Simulation summary

Q: What does PET-OMAD-S (machine-learned potential) give for the (001) surface of IrPTe (space group P213) (12.0 Å film)?
A: The surface energy is 1.19 J/m2.

Task: estimate the DFT (LDA) result for a (11-20)-oriented surface of silver indium ditelluride (AgInTe2) (space group P3m1) (9.1 Å film) (remark: doubtful: it includes the strain energy of another functional's geometry).
Answer: surface energy 0.27 J/m2

Q: What does SevenNet-l3i5 (machine-learned potential) give for a (110)-oriented surface of Al4Ga4Mg5 (space group I4/m) (7.7 Å film)?
A: The surface energy is 0.64 J/m2.

Task: estimate the HSEsol+SOC result for a (110)-oriented surface of Ru3Ta2La (space group P4/mmm) (8.9 Å film) (remark: doubtful: it includes the strain energy of another functional's geometry).
Answer: surface energy 2.36 J/m2

Task: estimate the DFT-HSE06 result for the (110) surface of Cu2SiS3 (space group Cmc21) (10.9 Å film).
Answer: surface energy 0.39 J/m2

Q: What does WC give for the (001) surface of PdNi4S8 (space group F-43m) (9.4 Å film) (remark: doubtful: it includes the strain energy of another functional's geometry)?
A: The surface energy is 0.49 J/m2.

Task: estimate the DFT-HSE06 result for a (10-11)-oriented surface of NbLa6O12 (space group R-3) (13.2 Å film) (remark: doubtful: it includes the strain energy of another functional's geometry).
Answer: surface energy 0.86 J/m2

Task: estimate the DFT-HSE06 result for the (110) surface of CsUAgSe3 (space group Cmcm) (4.0 Å film) (remark: doubtful: it includes the strain energy of another functional's geometry).
Answer: surface energy 0.51 J/m2

Task: estimate the vdW-DF2 result for a (110)-oriented surface of InRh5Sc4 (space group P4/mmm) (9.1 Å film) (remark: doubtful: it includes the strain energy of another functional's geometry).
Answer: surface energy 1.13 J/m2

Task: estimate the DFT-PBEsol result for a (101)-oriented surface of In2ZnPd3 (space group P4/mmm) (12.0 Å film).
Answer: surface energy 1.43 J/m2

Q: What does HISS give for the (110) surface of half-Heusler LuPtSb (space group F-43m) (13.7 Å film) (remark: doubtful: it includes the strain energy of another functional's geometry)?
A: The surface energy is 1.37 J/m2.

Task: estimate the BEEF-vdW result for a (110)-oriented surface of Pd2PtFe3 (space group Pmmm) (8.7 Å film) (remark: doubtful: it includes the strain energy of another functional's geometry).
Answer: surface energy 1.70 J/m2